DFT results

Crystal  Space group  Theory  Result  observed
Y3Sc3InN7  R3m  DFT (PBEsol)  E_f -1.64 eV per atom  -
CsCl-type platinum manganese  -  PW91  DOS near EF (about ±0.4 eV) 0.478 states/eV per atom; maximum local spin moment 3.583 Bohr magnetons  MnPt (P4/mmm): ordered moment = 4.3 μB (for Mn, atomically ordered)
GeSi3  P2/m  GFN1-xTB (tight binding)  volume 22.6 A^3/atom  -
LiScSe2  Imma  WC  hole effective mass (harmonic mean over directions) 0.368 m_0  -